Simulation summary

4H-SiC, Mg_{Si}–B_{C}, at the h site of Si and the k site of C, spin moment 1 μB in charge state 0 and 0 μB in charge state -1 by DD-r2SCAN (remark: one charge is never the lowest (negative U); such values missed their lab check) → Franck–Condon energy E_FC in final charge state 0, from the ground-state geometry of initial charge state -1 0.31 eV, Huang-Rhys parameter for charge state 0, from the relaxed geometry of charge state -1 4.6, 1D effective phonon energy ħΩ, charge 0, 0/-1 CCD 56 meV, Franck–Condon energy E_FC in final charge state -1, from the ground-state geometry of initial charge state 0 0.39 eV, Huang-Rhys parameter for charge state -1, from the relaxed geometry of charge state 0 5.4, 1D effective phonon energy ħΩ, charge -1, 0/-1 CCD 64 meV
α-Al2O3, Li_{Al} defect, total magnetization (μB): 1 for q = -1, 0 for q = -2 by HSE06 (remark: such values missed their lab check) → Franck–Condon energy E_FC in final charge state -1, from the ground-state geometry of initial charge state -2 1.01 eV, Huang-Rhys parameter for charge state -1, from the relaxed geometry of charge state -2 14, 1D effective phonon energy ħΩ, charge -1, -1/-2 CCD 58 meV, Franck–Condon energy E_FC in final charge state -2, from the ground-state geometry of initial charge state -1 1.51 eV, Huang-Rhys parameter for charge state -2, from the relaxed geometry of charge state -1 21, 1D effective phonon energy ħΩ, charge -2, -1/-2 CCD 66 meV